Q: What does r²SCAN give for Si on Ga's site next to interstitial O in InGaZnO4 (space group P2/m) (Ga and Zn ordered in rows, charge -1, C1 symmetry, local vibrational mode: the 2nd highest of 4)?
A: The fraction of the mode's kinetic energy on one O atom 1.66 Å from the defect Si atom is 0.34, the fraction of the mode's kinetic energy localized on the defect's Si atom is 0.30, the fraction of the mode's kinetic energy on one O atom 1.70 Å from the defect Si atom is 0.19 and the fraction of the mode's kinetic energy localized on the defect's O atom is 0.11.

Q: What does RPBE//r²SCAN+rVV10 give for α-cristobalite SiO2(101) with 4.9 F per nm², after adsorbing 3.7 HF per nm² (1.63 nm² cell) (remark: a rebuilt layer, which a real surface needn't reach)?
A: The ΔE_vac vs. the unmodified surface (referenced to the potential deep in the slab) is 0.17 eV.